Relaxed structures from a DFT study of these cases:
- an O vacancy with added 2 H near the interface of Si4O5N2 on Si(001)
- an O vacancy near the interface of Si4O5N2 on Si(001)

They can include metastable forms and reference structures, such as a clean host or a free molecule. Learned potentials proposed many of the starting structures, and made any amorphous part.

A periodic cell (H8N22O53Si154, charge +2), relaxed in r2SCAN:
237
Lattice="11.5491 0 0 0 11.5491 0 -0.5436 -0.5228 28.8671" pbc="T T T"
O 10.92 7.265 0.158
O 0.402 11.388 0.272
O 3.311 11.5 0.293
Si 10.305 11.415 0.495
Si 9.361 3.805 0.623
Si 4.948 11.306 0.632
Si 2.094 3.614 0.728
Si 4.667 7.411 0.752
Si 5.306 3.464 0.89
Si 9.489 7.438 1.022
Si 2.329 7.604 1.006
Si 1.845 11.4 1.098
O 5.711 8.176 1.749
Si 9.58 1.767 1.843
Si 5.443 5.502 1.949
Si 1.776 5.59 2.042
Si 9.561 9.585 1.952
Si 5.543 1.555 2.116
Si 9.358 5.514 2.242
Si 1.817 1.846 2.263
Si 1.845 9.457 2.344
Si 5.551 9.726 2.302
Si 7.616 1.751 3.297
Si 7.365 5.639 3.412
Si 11.379 5.559 3.447
Si 7.635 9.697 3.4
Si 11.346 1.869 3.453
Si 3.651 5.573 3.495
Si 11.361 9.471 3.492
Si 3.724 1.766 3.611
Si 3.7 9.567 3.725
Si 7.491 3.689 4.741
Si 7.495 7.645 4.702
Si 7.601 -0.04 4.843
Si 11.365 7.52 4.805
Si 11.381 11.447 4.792
Si 3.714 3.709 4.917
Si 11.381 3.718 4.885
Si 3.702 7.525 4.874
Si 3.671 -0.083 5.021
Si 9.411 7.552 6.13
Si 1.698 -0.095 6.241
Si 5.667 -0.102 6.226
Si 9.497 -0.085 6.206
Si 1.758 3.704 6.242
Si 5.65 3.694 6.229
Si 9.412 3.732 6.174
Si 1.739 7.543 6.186
Si 5.644 7.575 6.188
Si 9.424 5.658 7.548
Si 1.725 9.492 7.528
Si 9.449 9.495 7.512
Si 1.738 1.795 7.61
Si 5.63 1.784 7.601
Si 9.461 1.817 7.576
Si 1.753 5.646 7.586
Si 5.654 5.649 7.561
Si 5.619 9.501 7.555
Si 3.686 1.77 8.928
Si 7.542 1.775 8.949
Si 3.704 5.651 8.924
Si 11.361 5.65 8.931
Si 3.654 9.51 8.876
Si 7.542 9.505 8.911
Si 11.369 9.503 8.898
Si 11.375 1.801 8.957
Si 7.539 5.651 8.956
Si 3.663 -0.153 10.288
Si -0.169 -0.144 10.308
Si 7.528 -0.145 10.323
Si -0.167 3.713 10.298
Si 3.689 3.694 10.266
Si 7.527 3.699 10.28
Si -0.165 7.607 10.274
Si 3.666 7.613 10.262
Si 7.535 7.602 10.287
Si 1.776 3.675 11.641
Si 5.602 3.7 11.634
Si 9.443 3.658 11.621
Si 9.469 7.624 11.63
Si 5.587 7.676 11.617
Si 1.766 -0.156 11.689
Si 5.568 -0.147 11.665
Si 9.462 -0.141 11.682
Si 1.752 7.576 11.66
Si 9.485 5.63 12.844
Si 5.539 5.709 12.853
Si 5.565 1.771 13.02
Si 1.758 5.602 12.967
Si 1.749 1.769 13.063
Si 9.447 1.773 13.058
Si 1.805 9.479 13.084
Si 5.617 9.539 13.117
Si 9.453 9.51 13.078
Si 7.519 5.786 14.045
Si -0.212 5.45 14.252
Si 3.695 5.685 14.314
Si -0.181 1.72 14.445
Si 7.482 1.734 14.383
Si 3.676 1.824 14.442
Si -0.15 9.432 14.404
Si 3.714 9.472 14.532
Si 7.558 9.637 14.517
Si 7.327 3.867 15.288
Si -0.126 7.375 15.531
Si 7.523 7.56 15.592
Si -0.184 -0.226 15.816
Si 3.736 -0.09 15.825
Si -0.262 3.623 15.839
Si 3.612 3.818 15.753
Si 3.729 7.486 15.877
Si 7.622 -0.004 16.061
Si 9.066 3.862 16.749
Si 5.624 4.452 16.806
Si 9.481 7.091 16.77
Si 5.772 6.806 16.948
Si 1.681 6.889 16.933
Si 1.747 0.183 17.033
H 1.731 1.682 17.058
Si 1.703 4.381 17.07
Si 5.582 -0.038 17.319
N 9.278 5.434 17.409
Si 9.677 -0.032 17.481
O 8.307 2.766 17.79
O 1.362 7.849 18.24
O 5.361 10.119 18.229
N 5.654 1.348 18.444
O 6.043 3.96 18.355
N 9.761 7.637 18.415
O 10.239 1.119 18.546
O 6.263 6.98 18.513
O 9.46 10.243 18.47
Si 6.905 2.607 18.614
O 1.98 3.72 18.561
Si 9.691 6.009 18.94
Si 1.839 -0.05 19.368
Si 9.372 8.938 19.417
O 11.122 5.439 19.456
N 3.554 -0.098 19.64
O 3.408 8.671 19.581
Si 4.421 9.943 19.566
Si 1.8 8.378 19.694
Si 4.54 1.324 19.795
Si 7.123 7.062 19.882
Si 10.865 1.326 20.044
N 1.043 1.492 19.967
Si 1.917 3.043 20.034
N 7.787 8.661 20.022
O 7.404 2.323 20.124
N 8.474 5.923 20.124
N 1.178 9.994 20.071
N 3.482 2.533 20.586
O 1.345 7.104 20.691
O 7.558 -0.306 20.827
Si 0.441 5.702 20.803
O 10.351 9.023 20.765
O 5.402 9.707 20.835
O 10.602 0.003 20.933
O 10.144 2.506 20.908
H 6.145 6.831 20.949
O 1.322 4.301 20.986
Si 7.007 9.742 21.072
Si 7.048 1.183 21.241
Si -0.125 10.187 21.175
N 5.366 1.16 21.361
Si 9.005 5.633 21.716
N 10.739 5.861 22.022
H 2.878 0.548 22.119
Si 3.879 1.617 22.067
O 8.618 4.155 22.249
Si 9.246 2.668 22.266
O 7.99 1.651 22.474
O 8.098 6.659 22.597
O 7.309 9.261 22.616
O 0.488 10.328 22.693
Si 7.234 7.808 23.312
O 5.641 7.409 23.388
O 10.169 2.443 23.575
O 3.97 2.011 23.679
H 1.365 4.838 23.654
Si 10.96 6.151 23.695
O 10.802 7.736 24.061
H 6.982 4.585 24.212
Si 0.964 10.853 24.159
N 0.857 5.431 24.296
O 2.495 -0.138 24.352
O 3.207 8.093 24.36
O 9.677 5.524 24.494
O 0.052 0.541 24.655
Si 4.691 7.527 24.681
Si 3.567 0.942 24.867
Si 10.459 1.644 24.936
N 7.835 7.731 24.931
N 7.112 4.95 25.151
N 0.864 9.473 25.168
Si 8.408 6.087 25.315
Si 10.89 8.732 25.34
O 4.89 0.214 25.443
O 4.592 6.023 25.389
O 9.774 9.893 25.434
O 9.168 0.895 25.579
Si 2.181 8.495 25.578
H 5.319 3.001 25.785
Si 1.314 5.55 25.94
N 5.363 8.579 25.852
O 10.954 2.734 26.021
O 3.012 1.878 26.111
Si 5.768 5.21 26.142
Si 7.048 8.784 26.052
N 7.26 10.504 26.055
O 1.796 7.054 26.222
Si 8.89 10.994 26.241
O 2.496 4.489 26.411
N 5.12 3.559 26.627
Si 5.894 -0.187 26.674
O 10.841 7.878 26.709
O 2.955 9.304 26.737
Si 3.311 3.227 26.919
N -0.01 5.235 26.985
N 8.837 6.098 26.961
Si 4.448 8.975 27.244
O 6.373 1.234 27.331
Si -0.385 3.6 27.349
Si 10.436 6.481 27.425
O 6.263 5.85 27.544
O 7.378 8.285 27.57
O 9.211 11.017 27.834
N 5.093 10.443 27.915
Si 6.162 2.686 27.996
Si 7.613 6.722 27.999
O 0.842 2.873 28.132
O 4.377 7.685 28.211
O 7.565 3.327 28.394
O 10.02 3.588 28.457
H 1.31 7.273 28.494
H 3.102 1.774 28.612
N 3.217 2.799 28.699

A periodic cell (H8N22O53Si154, charge +2), relaxed in r2SCAN:
237
Lattice="11.5491 0 0 0 11.5491 0 -0.5436 -0.5228 28.8671" pbc="T T T"
O 10.934 7.255 0.144
O 0.4 11.365 0.27
O 3.306 11.38 0.295
Si 10.306 11.416 0.483
Si 2.205 3.599 0.629
Si 9.36 3.794 0.598
Si 4.936 11.342 0.601
Si 5.237 3.483 0.788
Si 4.65 7.328 0.757
Si 9.507 7.423 1.008
Si 2.317 7.569 1.029
Si 1.844 11.38 1.091
Si 9.585 1.768 1.831
O 5.764 8.211 1.777
Si 9.572 9.578 1.938
Si 5.477 5.425 1.986
Si 1.762 5.529 2.014
Si 5.508 1.602 2.072
Si 1.849 1.856 2.2
Si 9.376 5.501 2.231
Si 1.839 9.444 2.344
Si 5.559 9.871 2.348
H 6.272 7.665 2.416
Si 7.598 1.764 3.257
Si 11.379 1.875 3.412
Si 7.402 5.642 3.435
Si 11.394 5.558 3.442
Si 7.667 9.732 3.418
Si 3.638 5.566 3.481
Si 11.361 9.465 3.497
Si 3.713 1.763 3.594
Si 3.691 9.57 3.732
Si 7.491 3.677 4.748
Si 7.508 7.661 4.731
Si 7.602 0.002 4.847
Si 11.369 7.514 4.801
Si 11.392 11.461 4.771
Si 3.713 3.704 4.91
Si 11.388 3.709 4.869
Si 3.709 7.516 4.868
Si 3.672 -0.072 5.021
Si 9.434 7.563 6.142
Si 1.697 -0.092 6.237
Si 5.667 -0.097 6.227
Si 9.511 -0.068 6.195
Si 1.759 3.705 6.236
Si 5.644 3.694 6.227
Si 9.423 3.729 6.166
Si 1.742 7.548 6.183
Si 5.641 7.577 6.195
Si 9.425 5.655 7.544
Si 1.727 9.497 7.524
Si 9.453 9.512 7.51
Si 1.741 1.799 7.607
Si 5.631 1.788 7.603
Si 9.466 1.823 7.578
Si 1.756 5.647 7.58
Si 5.655 5.647 7.563
Si 5.621 9.506 7.557
Si 3.685 1.772 8.928
Si 7.546 1.778 8.948
Si 3.703 5.654 8.924
Si 11.364 5.655 8.927
Si 3.654 9.515 8.876
Si 7.546 9.511 8.911
Si 11.372 9.509 8.896
Si -0.169 1.806 8.958
Si 7.542 5.651 8.956
Si -0.167 -0.139 10.309
Si 3.663 -0.149 10.288
Si 7.529 -0.141 10.324
Si -0.165 3.719 10.297
Si 3.69 3.697 10.267
Si 7.529 3.7 10.28
Si -0.165 7.612 10.271
Si 3.667 7.616 10.26
Si 7.538 7.604 10.284
Si 1.777 3.679 11.642
Si 5.603 3.702 11.634
Si 9.445 3.661 11.62
Si 9.471 7.627 11.63
Si 5.589 7.679 11.615
Si 1.767 -0.152 11.69
Si 5.568 -0.144 11.665
Si 9.463 -0.138 11.683
Si 1.752 7.58 11.659
Si 9.486 5.632 12.844
Si 5.54 5.712 12.851
Si 5.564 1.774 13.021
Si 1.758 5.606 12.967
Si 1.748 1.773 13.064
Si 9.448 1.776 13.059
Si 1.805 9.481 13.084
Si 5.617 9.542 13.116
Si 9.453 9.513 13.078
Si 7.519 5.789 14.045
Si -0.212 5.451 14.254
Si 3.695 5.689 14.313
Si -0.181 1.722 14.447
Si 7.481 1.736 14.383
Si 3.675 1.827 14.443
Si -0.15 9.434 14.404
Si 3.714 9.476 14.532
Si 7.557 9.642 14.518
Si 7.326 3.869 15.286
Si -0.127 7.377 15.531
Si 7.523 7.564 15.591
Si -0.185 -0.225 15.817
Si 3.735 -0.087 15.826
Si -0.264 3.625 15.843
Si 3.61 3.822 15.752
Si 3.728 7.488 15.875
Si 7.619 -0.001 16.064
Si 9.062 3.863 16.751
Si 5.622 4.456 16.804
Si 9.479 7.094 16.77
Si 5.771 6.81 16.945
Si 1.68 6.892 16.934
Si 1.746 0.183 17.036
H 1.729 1.682 17.056
Si 1.703 4.383 17.075
Si 5.577 -0.033 17.325
N 9.273 5.437 17.404
Si 9.675 -0.033 17.482
O 8.302 2.768 17.791
O 1.361 7.858 18.234
O 5.357 10.122 18.23
N 5.647 1.351 18.45
O 6.039 3.964 18.353
N 9.759 7.638 18.415
O 10.238 1.117 18.545
O 6.26 6.987 18.509
O 9.458 10.242 18.469
Si 6.899 2.61 18.618
O 1.986 3.717 18.562
Si 9.686 6.009 18.938
Si 1.837 -0.05 19.372
O 11.118 5.438 19.445
Si 9.371 8.939 19.42
N 3.552 -0.097 19.643
O 3.406 8.672 19.58
Si 4.419 9.944 19.568
Si 1.798 8.38 19.693
Si 4.535 1.325 19.807
Si 7.118 7.064 19.88
Si 10.864 1.325 20.045
N 1.041 1.492 19.965
Si 1.916 3.043 20.038
N 7.786 8.662 20.023
O 7.396 2.326 20.127
N 8.464 5.92 20.117
N 1.176 9.995 20.074
N 3.478 2.532 20.598
O 1.341 7.103 20.681
O 7.554 -0.303 20.824
Si 0.434 5.702 20.796
O 10.35 9.026 20.768
O 5.401 9.706 20.836
O 10.604 0.004 20.939
O 10.137 2.507 20.898
H 6.137 6.834 20.943
O 1.312 4.299 20.982
Si 7.007 9.744 21.073
Si 7.042 1.185 21.244
Si -0.123 10.188 21.184
N 5.362 1.159 21.369
Si 8.996 5.634 21.71
N 10.727 5.87 22.005
H 2.876 0.543 22.125
Si 3.875 1.614 22.085
O 8.614 4.154 22.244
Si 9.244 2.667 22.261
O 7.987 1.651 22.474
O 8.088 6.663 22.587
O 7.312 9.264 22.616
O 0.494 10.324 22.699
Si 7.234 7.812 23.314
O 5.641 7.42 23.395
O 10.174 2.433 23.561
O 3.965 2.008 23.693
H 1.262 4.74 23.65
Si 10.955 6.164 23.675
O 10.805 7.746 24.048
H 6.992 4.568 24.205
Si 0.972 10.85 24.169
N 0.852 5.443 24.252
O 2.495 -0.133 24.368
O 3.218 8.103 24.368
O 9.675 5.532 24.474
O 0.044 0.53 24.657
Si 4.693 7.52 24.692
Si 3.563 0.951 24.9
Si 10.451 1.634 24.926
N 7.839 7.728 24.931
N 7.114 4.948 25.138
N 0.875 9.467 25.178
Si 8.409 6.08 25.304
Si 10.898 8.728 25.337
O 4.895 0.194 25.431
O 4.593 6.017 25.39
O 9.779 9.885 25.435
O 9.156 0.884 25.56
Si 2.183 8.473 25.585
H 5.296 2.998 25.752
Si 1.32 5.514 25.897
N 5.367 8.551 25.883
O 10.927 2.733 26.007
Si 5.766 5.187 26.131
Si 7.054 8.772 26.06
N 7.26 10.488 26.053
O 3.038 1.86 26.155
O 1.791 7.023 26.198
Si 8.888 10.987 26.23
O 2.479 4.425 26.278
N 5.13 3.549 26.604
Si 5.897 -0.191 26.662
O 10.846 7.862 26.699
O 2.953 9.238 26.778
Si 3.289 3.229 26.976
N 0.004 5.215 26.971
N 8.847 6.081 26.95
O 6.393 1.22 27.321
Si -0.373 3.581 27.339
Si 4.458 8.96 27.269
Si 10.451 6.459 27.407
O 6.265 5.844 27.533
O 7.399 8.272 27.576
O 9.211 11.018 27.825
N 5.099 10.44 27.913
Si 6.156 2.684 27.954
Si 7.623 6.701 27.983
O 0.847 2.83 28.095
O 4.438 7.716 28.314
O 7.562 3.316 28.381
O 10.029 3.586 28.452
H 1.379 7.261 28.492
N 3.233 3.137 28.696

A periodic cell (H8N22O53Si154, charge +2), relaxed in r2SCAN:
237
Lattice="11.5491 0 0 0 11.5491 0 -0.5436 -0.5228 28.8671" pbc="T T T"
O 10.963 7.249 0.152
O 0.39 11.385 0.27
O 3.292 11.39 0.29
Si 9.293 3.826 0.544
Si 10.297 11.445 0.478
Si 2.181 3.583 0.629
Si 4.921 11.344 0.604
Si 5.19 3.442 0.772
Si 4.602 7.308 0.809
Si 9.555 7.446 1.041
Si 2.28 7.595 1.03
Si 1.833 11.403 1.092
Si 9.557 1.801 1.804
O 5.732 8.207 1.785
Si 9.572 9.61 1.943
Si 5.447 5.389 1.984
Si 1.751 5.531 2.008
Si 5.479 1.595 2.092
Si 1.834 1.865 2.221
Si 9.361 5.501 2.217
Si 1.824 9.469 2.349
H 6.248 7.659 2.42
Si 5.537 9.877 2.353
Si 7.58 1.771 3.249
Si 11.35 1.889 3.402
Si 7.383 5.65 3.421
Si 11.38 5.569 3.434
Si 7.654 9.736 3.413
Si 3.617 5.572 3.485
Si 11.35 9.482 3.509
Si 3.693 1.755 3.614
Si 3.673 9.577 3.742
Si 7.476 3.683 4.74
Si 7.493 7.665 4.726
Si 11.371 -0.069 4.774
Si 7.59 0.009 4.841
Si 11.354 7.522 4.8
Si 3.698 3.706 4.913
Si 11.373 3.719 4.863
Si 3.693 7.521 4.872
Si 3.653 -0.071 5.04
Si 9.419 7.569 6.14
Si 1.675 -0.085 6.245
Si 5.657 -0.094 6.228
Si 9.493 -0.063 6.197
Si 1.742 3.712 6.235
Si 5.633 3.702 6.224
Si 9.408 3.738 6.161
Si 1.726 7.554 6.185
Si 5.629 7.583 6.195
Si 9.413 5.661 7.543
Si 1.71 9.502 7.527
Si 9.439 9.517 7.51
Si 1.727 1.807 7.61
Si 5.622 1.795 7.601
Si 9.453 1.831 7.576
Si 1.743 5.652 7.58
Si 5.645 5.652 7.562
Si 5.612 9.511 7.559
Si 3.676 1.779 8.927
Si 7.535 1.784 8.948
Si 3.693 5.659 8.922
Si 11.351 5.66 8.927
Si 3.643 9.52 8.874
Si 7.535 9.514 8.914
Si 11.358 9.512 8.899
Si 11.367 1.812 8.958
Si 7.531 5.657 8.956
Si -0.177 -0.134 10.309
Si 3.656 -0.144 10.287
Si 7.521 -0.136 10.324
Si -0.175 3.724 10.298
Si 3.683 3.702 10.266
Si 7.521 3.706 10.281
Si -0.175 7.615 10.273
Si 3.658 7.621 10.259
Si 7.53 7.608 10.286
Si 1.769 3.683 11.641
Si 5.596 3.707 11.634
Si 9.437 3.666 11.621
Si 9.462 7.629 11.632
Si 5.581 7.683 11.614
Si 1.759 -0.148 11.688
Si 5.561 -0.14 11.665
Si 9.455 -0.134 11.683
Si 1.745 7.583 11.658
Si 9.48 5.635 12.846
Si 5.535 5.716 12.852
Si 5.56 1.777 13.02
Si 1.753 5.61 12.967
Si 1.744 1.776 13.063
Si 9.443 1.78 13.059
Si 1.801 9.485 13.082
Si 5.612 9.545 13.115
Si 9.447 9.516 13.078
Si 7.514 5.792 14.047
Si -0.216 5.453 14.254
Si 3.691 5.691 14.313
Si -0.185 1.724 14.446
Si 7.478 1.738 14.383
Si 3.671 1.829 14.443
Si -0.154 9.436 14.402
Si 3.71 9.478 14.531
Si 7.553 9.643 14.518
Si 7.324 3.872 15.287
Si -0.128 7.379 15.53
Si 7.522 7.566 15.594
Si -0.185 -0.224 15.814
Si 3.734 -0.086 15.824
Si -0.265 3.626 15.842
Si 3.608 3.824 15.751
Si 3.727 7.49 15.875
Si 7.619 0 16.063
Si 9.062 3.864 16.75
Si 5.621 4.457 16.805
Si 9.481 7.096 16.773
Si 5.77 6.812 16.948
Si 1.679 6.892 16.933
Si 1.745 0.182 17.033
H 1.727 1.681 17.054
Si 1.702 4.383 17.075
Si 5.579 -0.033 17.321
N 9.275 5.438 17.405
Si 9.677 -0.036 17.481
O 8.303 2.768 17.789
O 1.363 7.858 18.233
O 5.364 10.119 18.223
N 5.65 1.351 18.445
O 6.04 3.963 18.352
N 9.766 7.636 18.418
O 10.241 1.111 18.546
O 6.262 6.988 18.511
O 9.464 10.238 18.467
Si 6.9 2.609 18.616
O 1.987 3.717 18.56
Si 9.692 6.007 18.939
Si 1.843 -0.053 19.369
O 11.123 5.436 19.447
Si 9.381 8.938 19.423
N 3.558 -0.101 19.632
O 3.413 8.668 19.573
Si 4.426 9.941 19.562
Si 1.804 8.378 19.691
Si 4.538 1.323 19.803
Si 7.124 7.064 19.88
Si 10.871 1.319 20.043
N 1.047 1.489 19.96
Si 1.922 3.04 20.036
N 7.795 8.661 20.023
O 7.398 2.327 20.125
N 8.469 5.918 20.117
N 1.184 9.992 20.073
N 3.482 2.526 20.592
O 1.349 7.101 20.68
O 7.561 -0.302 20.819
Si 0.442 5.7 20.797
O 10.359 9.027 20.771
O 5.409 9.703 20.828
O 10.619 0.004 20.948
O 10.142 2.506 20.887
H 6.144 6.834 20.945
O 1.316 4.295 20.98
Si 7.013 9.745 21.068
Si 7.044 1.184 21.242
Si -0.109 10.185 21.19
N 5.364 1.151 21.363
Si 9.003 5.631 21.71
N 10.733 5.873 22.006
H 2.881 0.528 22.11
Si 3.876 1.605 22.083
O 8.627 4.151 22.245
Si 9.252 2.663 22.25
O 7.994 1.65 22.468
O 8.099 6.665 22.586
O 7.32 9.266 22.613
O 0.518 10.311 22.704
Si 7.235 7.81 23.302
O 5.641 7.435 23.384
O 10.187 2.428 23.547
O 3.963 2.008 23.678
H 1.224 4.686 23.659
Si 10.965 6.16 23.677
O 10.822 7.739 24.072
N 0.856 5.424 24.246
Si 1.003 10.852 24.171
O 2.515 -0.119 24.381
H 7.215 4.271 24.38
O 3.234 8.114 24.389
O 9.677 5.529 24.471
O 0.052 0.518 24.644
Si 4.704 7.509 24.687
Si 3.582 0.983 24.913
Si 10.473 1.632 24.912
N 7.83 7.726 24.926
N 7.147 4.925 25.151
N 0.896 9.472 25.192
Si 8.411 6.087 25.292
O 4.889 0.179 25.445
O 4.606 6.002 25.364
Si 10.918 8.733 25.352
O 9.783 9.878 25.448
O 9.175 0.89 25.553
Si 2.187 8.457 25.601
Si 1.331 5.485 25.891
N 5.381 8.531 25.897
O 10.958 2.737 25.981
Si 5.725 5.043 26.036
Si 7.066 8.802 26.038
N 7.26 10.511 26.035
O 3.047 1.875 26.164
O 1.785 7.003 26.184
Si 8.893 10.998 26.224
O 2.479 4.412 26.283
Si 5.901 -0.164 26.669
N 5.1 3.632 26.736
O 10.872 7.873 26.721
O 2.95 9.169 26.841
N 8.874 6.11 26.939
Si 3.382 3.256 26.959
N 0.014 5.202 26.974
Si -0.398 3.571 27.332
Si 4.474 8.955 27.273
O 6.404 1.222 27.356
O 6.26 6.024 27.416
Si 10.49 6.458 27.41
O 7.445 8.341 27.568
H 5.49 6.658 27.694
O 9.203 11.027 27.821
Si 6.08 2.723 27.899
N 5.107 10.422 27.925
Si 7.737 6.796 27.981
O 0.735 2.788 28.169
O 4.526 7.582 28.259
O 7.459 3.412 28.385
O 9.922 3.615 28.353
H 1.389 7.283 28.48
N 3.182 3.108 28.693

A periodic cell (H8N22O53Si154, charge +2), relaxed in r2SCAN:
237
Lattice="11.5491 0 0 0 11.5491 0 -0.5436 -0.5228 28.8671" pbc="T T T"
O 11.006 7.264 0.166
O 0.396 11.401 0.276
O 3.293 11.383 0.294
Si 9.275 3.859 0.535
Si 10.306 11.453 0.497
Si 4.922 11.328 0.645
Si 2.137 3.599 0.671
Si 5.116 3.428 0.813
Si 4.616 7.309 0.926
Si 2.288 7.602 1.039
Si 9.61 7.49 1.074
Si 1.839 11.404 1.105
O 5.74 8.195 1.689
Si 9.541 1.819 1.795
Si 5.463 5.388 2.005
Si 1.76 5.548 2.037
Si 9.587 9.638 1.982
Si 5.464 1.583 2.112
Si 1.835 1.862 2.243
Si 9.38 5.524 2.215
Si 5.562 9.737 2.284
Si 1.83 9.471 2.363
Si 7.572 1.771 3.255
Si 11.343 1.892 3.405
Si 7.389 5.647 3.415
Si 7.634 9.698 3.402
Si 3.629 5.567 3.504
Si 11.388 5.577 3.451
Si 11.366 9.487 3.531
Si 3.691 1.744 3.639
Si 3.708 9.562 3.718
Si 7.494 3.688 4.734
Si 7.501 7.651 4.707
Si 11.37 -0.065 4.786
Si 7.591 -0.018 4.82
Si 11.351 7.525 4.821
Si 3.705 3.699 4.925
Si 11.374 3.718 4.871
Si 3.7 7.522 4.874
Si 3.663 11.45 5.037
Si 9.405 7.561 6.145
Si 1.685 -0.092 6.243
Si 5.667 -0.101 6.223
Si 9.484 -0.071 6.195
Si 1.746 3.707 6.241
Si 5.648 3.699 6.222
Si 9.41 3.73 6.169
Si 1.734 7.548 6.188
Si 5.642 7.576 6.186
Si 9.418 5.656 7.547
Si 1.711 9.496 7.529
Si 9.44 9.509 7.511
Si 1.734 1.799 7.61
Si 5.63 1.788 7.595
Si 9.455 1.821 7.576
Si 1.745 5.648 7.585
Si 5.651 5.65 7.56
Si 5.62 9.503 7.553
Si 3.684 1.774 8.924
Si 7.537 1.778 8.948
Si 3.699 5.653 8.921
Si 11.354 5.653 8.931
Si 3.649 9.515 8.869
Si 7.538 9.509 8.914
Si 11.358 9.505 8.9
Si 11.371 1.801 8.957
Si 7.534 5.651 8.957
Si -0.174 -0.142 10.31
Si 3.659 -0.15 10.283
Si 7.522 -0.142 10.324
Si -0.172 3.714 10.297
Si 3.686 3.696 10.265
Si 7.522 3.7 10.28
Si -0.174 7.609 10.274
Si 3.66 7.616 10.256
Si 7.532 7.603 10.286
Si 1.772 3.675 11.639
Si 5.598 3.701 11.633
Si 9.438 3.659 11.62
Si 9.463 7.623 11.633
Si 5.582 7.677 11.613
Si 1.763 -0.154 11.687
Si 5.563 -0.145 11.664
Si 9.456 -0.14 11.683
Si 1.747 7.577 11.656
Si 9.479 5.628 12.844
Si 5.536 5.711 12.851
Si 5.561 1.772 13.019
Si 1.753 5.603 12.965
Si 1.745 1.77 13.062
Si 9.442 1.774 13.058
Si 1.802 9.479 13.08
Si 5.613 9.539 13.114
Si 9.447 9.51 13.078
Si 7.514 5.785 14.047
Si -0.217 5.447 14.251
Si 3.691 5.685 14.311
Si -0.186 1.719 14.444
Si 7.477 1.734 14.383
Si 3.673 1.825 14.44
Si -0.153 9.431 14.4
Si 3.71 9.473 14.529
Si 7.553 9.637 14.517
Si 7.322 3.866 15.289
Si -0.131 7.374 15.527
Si 7.52 7.561 15.594
Si -0.188 -0.229 15.813
Si 3.735 -0.089 15.821
Si -0.267 3.621 15.84
Si 3.609 3.818 15.751
Si 3.726 7.485 15.873
Si 7.617 -0.005 16.061
Si 9.06 3.859 16.751
Si 5.619 4.452 16.807
Si 9.478 7.091 16.771
Si 5.767 6.806 16.946
Si 1.678 6.883 16.925
Si 1.745 0.186 17.025
H 1.726 1.684 17.048
Si 1.7 4.378 17.069
Si 5.577 -0.035 17.32
N 9.271 5.434 17.407
Si 9.673 -0.041 17.478
O 8.302 2.766 17.796
O 1.357 7.843 18.231
O 5.359 10.117 18.224
N 5.649 1.346 18.449
O 6.037 3.959 18.357
N 9.759 7.633 18.419
O 10.237 1.107 18.545
O 6.255 6.985 18.514
O 9.457 10.237 18.471
Si 6.898 2.606 18.619
O 1.981 3.721 18.561
Si 9.685 6.004 18.939
Si 1.839 -0.051 19.357
Si 9.376 8.936 19.423
O 11.114 5.432 19.454
N 3.552 -0.102 19.635
O 3.406 8.665 19.571
Si 4.417 9.939 19.557
Si 1.797 8.374 19.682
Si 4.534 1.32 19.804
Si 7.119 7.061 19.878
Si 10.867 1.317 20.04
N 1.042 1.489 19.958
Si 1.916 3.04 20.033
N 7.791 8.657 20.029
O 7.394 2.322 20.13
N 8.463 5.915 20.12
N 1.176 9.991 20.051
N 3.477 2.528 20.591
O 1.34 7.102 20.682
O 7.552 -0.308 20.833
Si 0.436 5.699 20.799
O 10.356 9.025 20.771
O 5.396 9.698 20.827
O 10.615 0.002 20.948
O 10.136 2.502 20.889
H 6.143 6.834 20.949
O 1.311 4.295 20.984
Si 7 9.74 21.067
Si 7.036 1.181 21.247
Si -0.108 10.185 21.175
N 5.356 1.151 21.368
Si 8.998 5.623 21.709
N 10.726 5.87 22.011
H 2.87 0.538 22.116
Si 3.867 1.612 22.081
Si 9.247 2.656 22.251
O 8.622 4.145 22.25
O 7.988 1.645 22.474
O 8.095 6.651 22.598
O 7.285 9.25 22.616
O 0.544 10.312 22.679
Si 7.216 7.792 23.294
O 5.627 7.382 23.387
O 10.182 2.426 23.549
O 3.95 2.025 23.677
H 1.217 4.693 23.662
Si 10.952 6.155 23.682
O 10.794 7.731 24.087
Si 1.024 10.851 24.144
N 0.847 5.429 24.251
O 2.539 -0.13 24.387
H 7.243 4.289 24.398
O 3.219 8.069 24.38
O 9.667 5.524 24.483
O 0.07 0.514 24.613
Si 4.703 7.515 24.69
Si 3.583 1 24.915
Si 10.506 1.635 24.907
N 7.8 7.73 24.927
N 7.169 4.918 25.191
N 0.895 9.466 25.153
Si 8.419 6.111 25.309
Si 10.919 8.743 25.348
O 9.778 9.879 25.446
O 4.918 0.244 25.459
O 4.668 6.055 25.483
O 9.221 0.903 25.59
Si 2.169 8.446 25.582
N 5.352 8.611 25.843
O 11.047 2.74 25.95
Si 1.319 5.484 25.896
Si 7.041 8.832 26.012
N 7.274 10.533 26.04
Si 5.74 5.004 26.062
O 3.024 1.879 26.166
O 1.786 7 26.19
Si 8.913 11.006 26.24
O 2.474 4.415 26.277
Si 5.924 -0.13 26.679
O 10.919 7.911 26.737
N 5.081 3.615 26.763
O 2.912 9.215 26.804
N 8.905 6.203 26.944
Si 3.348 3.252 26.978
N 0.001 5.207 26.977
Si 4.442 9.057 27.204
Si -0.44 3.575 27.317
O 6.475 1.236 27.382
Si 10.528 6.498 27.425
O 6.383 5.811 27.613
O 7.307 8.327 27.555
H 5.16 7.004 27.79
O 9.207 10.994 27.835
N 5.092 10.466 27.913
Si 6.013 2.682 27.954
Si 7.801 6.871 28.027
O 4.445 7.569 28.142
O 9.755 3.572 28.172
H 6.626 4.995 28.163
O 0.62 2.817 28.259
O 7.314 3.536 28.49
H 1.408 7.269 28.482
N 3.123 3.104 28.698
